DFT results

Formula & Functional & Remark & Reaction energy (each species adsorbed separately) [eV] \\
\hline
*HN(CH3)2 → *N(CH3)2 + *H over Ru(0001) & optB88-vdW//rev-vdW-DF2 & not checked against measurements & -0.13 \\
elementary step CCH2CH2CHCCH2CHC* + O* → CCH2CH2CCCH2CHC* + OH* on Ir(211) & RPBE//rev-vdW-DF2 & not checked against measurements & -0.52 \\